SnNi2Se3 (P-3m1) by r²SCAN-L => DOS near EF (about ±0.4 eV) 0.549 states/eV per atom
(110) NbAu surface (P4/mmm, tetragonal), 10.0 Å thick by r2SCAN => E_vac − EF 4.3 eV
Sb2S2Se (C2/m), Cl substituting for S (3-fold site), 1 in 12 by MS1 (remark: doubtful: it includes the strain energy of another functional's geometry) => ΔE_sub 0.1 eV
(101̄0) TiPdIn surface (P6₃/mmc, hexagonal), 4.0 Å thick by HSE06 (remark: doubtful: it includes the strain energy of another functional's geometry) => E_surf 1.6 J m⁻²
BeCdZn₂S₄ (Cm, monoclinic), neutral S vacancy defect (site 5 of 8), 32-atom supercell, elemental reference states by r2SCAN => formation energy 2.8 eV
Cu2HgSnSe4 (Pmn21), Pb substituting for Sn, 1 in 4 by HSE06 => computed max. energy gap near EF 0.209 eV, computed occupied-unoccupied gap 0.148 eV; vs experiment: undoped Cu2HgSnSe4 (stannite, I-42m): band gap 0.17 eV (300 K, direct)
W3VS4Te4 (P3m1), Se substituting for Te (site 2 of 4), 1 in 16 by PBEsol (remark: doubtful: it includes the strain energy of another functional's geometry) => ΔE_sub -1.0 eV
V₂Ru₃Fe₃ (R3m, rhombohedral), Os substitutional on Fe (next to 1 Fe, 7 Ru and 6 V), 1/12 substitution by MACE-MPA-0 (machine-learned potential) => ΔE_sub 1.0 eV
Ti4N4SO (Cm) by HSE06 => computed bandgap energy 2.8 eV
(100) WMnNi₂ surface (I4/mmm, tetragonal), 7.1 Å thick by HSE06 => computed bandgap energy 0.0 eV
Zr3SnTe8 (P63mc), neutral Te vacancy (site 4 of 4), 24-atom cell, from the pure elements by r2SCAN (remark: doubtful: it includes the strain energy of another functional's geometry) => formation energy 1.4 eV
Ge₂Sb₄STe₇ (Pm, monoclinic), neutral Ge antisite on the Te site (site 6 of 7), simulation box of 28 atoms by r2SCAN => computed max. energy gap near EF 0.365 eV, computed occupied-unoccupied gap 0.000 eV
reidite (ZrSiO₄) (I4₁/a, tetragonal), Ag substitutional on Si, 1/4 substitution by r2SCAN => total spin moment per cell 1 Bohr magnetons, maximum local spin moment 0.283 Bohr magnetons
W5MoAl2 (P-4m2) by HSE06 => second-order elastic constant C33 527.1 GPa, second-order elastic constant C44 131.9 GPa, isotropic Poisson ratio (VRH) 0.258, polycrystalline longitudinal sound velocity 5.727 km/s, polycrystalline transverse sound velocity 3.271 km/s, θD from the mean sound velocity 436.9 K
(010) NaAuSe₂ surface (P2₁/c, monoclinic), 8.4 Å thick by r2SCAN => ⟨dNN⟩ 2.592 Å, slab thickness between the outermost nuclei 6.092 Å, minimum interatomic distance 2.426 Å
V₃PdN (R3̄m, rhombohedral), S substitutional on N, 1/7 substitution by PBEsol => ΔE_sub 3.3 eV
Cr₂HfVN₄ (R3m, rhombohedral) by r2SCAN (remark: doubtful) => spin polarization P close to the Fermi level 43.43 %
(110) Nb₂MoNi surface (P4/mmm, tetragonal), 6.8 Å thick by HSE06 => computed bandgap energy 0.0 eV
In₂HfSiO₇ (Cm, monoclinic) by r2SCAN (remark: doubtful) => direction-averaged hole mass mh (harmonic mean) 2.757 m_0
Rh4Ni (Immm) by LDA (remark: doubtful: it includes the strain energy of another functional's geometry) => ΔHf 0.0 eV per atom
Ba₄TeI₄ (C2/m, monoclinic) by r2SCAN => θD from the mean sound velocity 122.4 K
(100) CaIn₂Ga₂ surface (I4/mmm, tetragonal), 6.8 Å thick by r2SCAN => ⟨dNN⟩ 2.803 Å, slab thickness between the outermost nuclei 5.078 Å, minimum interatomic distance 2.512 Å
(110) La₂ScAg surface (P4mm, tetragonal), 10.0 Å thick by r²SCAN+SOC => DOS near EF (about ±0.2 eV) 1.200 states/eV per atom
W3MoSe4Te4 (Pm) by optB88-vdW => ΔHf -0.3 eV per atom
(110) Co₈Si surface (I4/mmm, tetragonal), 10.4 Å thick by r2SCAN => DOS near EF (about ±0.2 eV) 0.632 states/eV per atom, spin polarization P close to the Fermi level -49.62 %, maximum local spin moment 1.928 Bohr magnetons
(110) Ir₂ZnGa surface (P4/mmm, tetragonal), 12.7 Å thick by HSE06 => E_vac − EF 5.0 eV
Hf2Zn2Ga (Cmmm) by HSE12+SOC => DOS near EF (about ±0.2 eV) 0.293 states/eV per atom
CdSn₂O₂Br₂ (C2/m, monoclinic) by LDA (remark: without LO-TO splitting) => highest optical phonon frequency at Γ 440 cm-1
hcp Ag (P63/mmc), Pd substituting for Ag, 1 in 36 by PBEsol => DOS near EF (about ±0.4 eV) 0.306 states/eV per atom
CdHg4Te5 (I-4m2) by Stillinger-Weber (force field) => atomic volume 34 Å³/atom
(110) SrTcO₃ surface (C2/m, monoclinic), 10.4 Å thick by HSE06 => ⟨dNN⟩ 1.964 Å, slab thickness between the outermost nuclei 9.152 Å, minimum interatomic distance 1.759 Å
Ca2PtAu (Amm2), La substituting for Ca (next to 4 Au and 3 Pt), 1 in 12 by SevenNet-0 (machine-learned potential) => ΔE_sub -0.5 eV